Calculated properties

Formula, Case, Functional, Remark, Shortest Si–O bond length [Å], Longest Si-O bond distance [Å], Si-C bond distance [Å], Bond length between surface Si and adsorbate Cl [Å]
amorphous SiO2 surface at a coverage of 4.1 Si-CH3 groups per nm², "surface Si atom (bonded to 2 O and C, and to Cl of the adsorbate; 1.9 Å below the adsorbate-free surface's top heavy atom) beside reacted BCl3 (split into CH3BCl2 (with CH3 from the slab, with no bond to the surface) and Cl (on Si)), adsorbed at an areal density of 0.69/nm²", r2SCAN+rVV10, "one small patch, and a learned potential made the glass; other products may be lower", 1.62, 1.64, 1.83, 2.04